At the HSE06 level, Mg on In's site next to a vacancy of In in bixbyite In2O3 in Ia-3 (on the In site with 6 O neighbours at a mean 2.18 Å and the In site with 6 O neighbours at a mean 2.19 Å, net spin 4 μB at charge +2 and 3 μB at charge +1) (remark: the same atoms are lower as another defect; the host itself traps this carrier about as well) shows a (2+/+) defect level above the top of the valence band of 0.44 eV and a (2+/+) defect level below the bottom of the conduction band of 2.17 eV.
According to PBE0-D3(BJ)/SMD//B3LYP-D4, the aqueous cleavage of the Si-Si bond of SiHF-Si on an edge of a ten-atom cage cut from silicon and capped with H, as on a (100) face (a cluster model of silicon) by acid hydrolysis with H3O⁺ (3 further explicit waters, etchant at 1 mol/L, associative path) (remark: this method missed its lab check; probably too high, as the hydronium must stay beside the bond) has a maximum Gibbs energy rise from the reactants or any minimum to a later transition state at 25 °C of 150.4 kJ mol⁻¹ and a lg(k/s⁻¹) per bond from Eyring theory at 25 °C and c(etchant) = 1 mol/L of -13.6.
According to ωB97M-V/C-PCM//B3LYP-D4, the aqueous cleavage of the Si-Si bond of SiH2(SiH3)-SiH3 (a cluster model of silicon) by HF2⁻ (6 further explicit waters, etchant at 1 mol/L, associative path) (remark: this method missed its lab check; in ωB97M-V/SMD it lies below a neighboring minimum, so is no barrier from that side) has a ΔG(TS4) vs. separated reactants (2 H transfers, 25 °C) of 98.7 kJ mol⁻¹.
According to r²SCAN+rVV10, a rearranged form of hydroxylated tetragonal SrTiO3(001), SrO-ended, with OH that bridge two Sr and lattice OH, after replacing 5.0 OH per nm² by Br (1.21 nm² cell) (remark: a rebuilt layer, which a real surface needn't reach) has a shift of the vacuum level from the unmodified surface, relative to the potential deep in the slab of 2.30 eV.